DFT results

[DFT (r2SCAN)] Pd₃RhNi (Cm): magnetization M = 0.7 μB per atom
[DFT (r2SCAN)] Cd₃GeS₃Te (Amm2): calculated energy gap = 1.1 eV
[DFT (r2SCAN)] TaMoCN (R3̄m): cell volume per atom = 11 Å3/atom
[hybrid DFT (HSE06)] Li₂SOH₂ (Pm): density = 1.498 g/cm³, mean nearest-neighbor separation = 1.451 angstrom
[DFT (PBEsol)] Ti₄Co₅Al (P4/mmm): density = 6.886 g/cm³, mean nearest-neighbor separation = 2.513 angstrom, cell length a = 2.911 angstrom, cell parameter along the c axis = 14.60 angstrom, ⟨d⟩ from the Co site to its 8 NNs = 2.524 angstrom
[hybrid DFT (HSE06)] SnGaSiN3 (Cc): optical absorption threshold at 10 per micron = 3.066 eV, reflectance at 589 nm = 22.02 %, index of refraction n for 589 nm light = 2.769, extinction coefficient k at 589 nm = 0.000, index of refraction n for 193 nm light = 2.331, extinction coefficient k at 193 nm = 1.529
[optB86b-vdW] UPtPb (P6̄2m): density of states within about 0.2 eV of the Fermi energy = 2.421 states/eV per atom, spin polarization around the Fermi energy = 79.88 %, highest spin moment of any atom = 2.415 Bohr magnetons
[DFT (r2SCAN)] CdAl₂SiO₆ (R3): cell volume per atom = 9 Å3/atom
[MACE-MPA-0 (machine-learned potential)] ordered SnCd₁.₅Hg₁.₅SeTe₃ (P1): minimum optical phonon frequency ω_min at the Γ point (imaginary modes negative) = 15.17 1/cm
[hybrid DFT (HSE06)] Fe₃Co₄Si (I4/mmm): transverse acoustic velocity vT in polycrystalline form = 3.983 km/s, θD from the mean sound velocity = 583.3 K
[rVV10] CoC₄N₂H₄F₂ (Cmmm) (remark: not the ground state): magnetization M = 0.2 μB per atom
[DFT (PBEsol)] ordered In₀.₂Al₀.₈As₀.₂P₀.₂Sb₀.₆ (P1), P1-ordered, unlike-pair fraction 80%: E − E(Cm ordering) = -0.670 meV per atom